- orthorhombic intermetallic Sc₂RhPtIn₄ (Amm2): r2SCAN average Bader volume of Sc 12.8 Å3, average Bader volume of Rh 23.5 Å3, average Bader volume of Pt 26.4 Å3, average Bader volume of In 22.0 Å3
- Sn$_{4}$GaTe$_{5}$ (Immm, no. 71): r2SCAN+rVV10 average Bader volume of Ga 20.5 Å3, average Bader volume of Sn 25.1 Å3, average Bader volume of Te 36.4 Å3
- C14H17ClN2O3 (P-1): r2SCAN+rVV10 average Bader volume of C 8.9 Å3, average Bader volume of H 6.3 Å3, average Bader volume of O 16.3 Å3, average Bader volume of N 11.3 Å3, average Bader volume of Cl 29.0 Å3
- Ge$_{2}$ON$_{2}$ (Cc, no. 9): r2SCAN average Bader volume of Ge 8.5 Å3, average Bader volume of O 16.6 Å3, average Bader volume of N 16.3 Å3
- W$_{2}$CuYO$_{8}$ (P2/c, no. 13): r2SCAN average Bader volume of Y 12.4 Å3, average Bader volume of Cu 11.3 Å3, average Bader volume of W 9.1 Å3, average Bader volume of O 13.1 Å3
- SrPoO$_{3}$ (P2$_{1}$/c, no. 14): r2SCAN average Bader volume of Sr 17.2 Å3, average Bader volume of Po 19.7 Å3, average Bader volume of O 16.7 Å3
- Nb8Ge (Fmmm): r2SCAN average Bader volume of Nb 17.5 Å3, average Bader volume of Ge 19.4 Å3
- Al$_{2}$Ag$_{2}$Ca (P4/nmm, no. 129): r2SCAN average Bader volume of Ca 14.8 Å3, average Bader volume of Ag 29.9 Å3, average Bader volume of Al 14.3 Å3